Calculated properties

1. LuCuAs2 [P4/nmm]: HSE near-Fermi-level density of states (DOS, window half-width ≈ 0.2 eV) 0.150 states/eV per atom
2. Mg3Ir2CuIn3 [P-62m]: vdW-DF-cx (remark: doubtful) near-Fermi-level density of states (DOS, window half-width ≈ 0.2 eV) 0.436 states/eV per atom
3. Fe7Ni2, (0001) film, about 7 Å thick ({111} on the underlying cubic axes): DFT-LDA near-Fermi-level density of states (DOS, window half-width ≈ 0.2 eV) 1.678 states/eV per atom, electron spin polarization in an energy window around E_F -30.51 %, largest atomic spin magnetic moment 2.676 Bohr magnetons
4. CaSn4Se6, slab model of the (100) surface, about 9 Å thick (on the ordered crystal's own axes), with S for the outermost Se: rev-vdW-DF2 near-Fermi-level density of states (DOS, window half-width ≈ 0.2 eV) 0.483 states/eV per atom
5. TaNb3Ti2C6 [C2/m], (110) slab, 8.9 Å film: r²SCAN near-Fermi-level density of states (DOS, window half-width ≈ 0.2 eV) 0.284 states/eV per atom
6. TiTa2NbC4 [I-4m2], (100) slab, 8.8 Å film: HSE near-Fermi-level density of states (DOS, window half-width ≈ 0.2 eV) 0.235 states/eV per atom
7. CaNiSi3 [I4mm], (100) surface, 8.1 Å film: BEEF-vdW near-Fermi-level density of states (DOS, window half-width ≈ 0.2 eV) 0.412 states/eV per atom
8. CrNi4 [I4/m]: optB88-vdW near-Fermi-level density of states (DOS, window half-width ≈ 0.2 eV) 1.239 states/eV per atom
9. Sc2PdCu2 [I4/mmm], (110) surface, 11.6 Å film: GGA-PBEsol near-Fermi-level density of states (DOS, window half-width ≈ 0.2 eV) 0.600 states/eV per atom
10. Hf2Co3Si4 [P21/c], (001) surface, 9.6 Å film: r2SCAN-L near-Fermi-level density of states (DOS, window half-width ≈ 0.2 eV) 0.643 states/eV per atom
11. Sc4GaAlN2 [P-6m2], (11-20) slab, 8.0 Å film: r2SCAN+SOC near-Fermi-level density of states (DOS, window half-width ≈ 0.2 eV) 0.607 states/eV per atom
12. MoAs2 [C2/m], (010) slab, 6.6 Å film: r²SCAN near-Fermi-level density of states (DOS, window half-width ≈ 0.2 eV) 0.647 states/eV per atom